Q: What does r2SCAN+D4 give for ordered In₀.₆₂₅Ga₀.₃₇₅Se₀.₈₇₅S₀.₁₂₅ in No. 156?
A: The theoretical band gap is 0.93 eV.